## TaNbAu8 in Cmmm
DFT-LDA results
mean atomic volume: 16.7 Å^3/atom

## BaScZn in P4/mmm
r2SCAN+SOC results
mean atomic volume: 29.4 Å^3/atom

## Sr4Te3 in R-3m, under an applied pressure of 1 GPa
LC-ωPBE results
mean atomic volume: 39.4 Å^3/atom

## PdZn3 in Cmcm
AM05 results
mean atomic volume: 13.8 Å^3/atom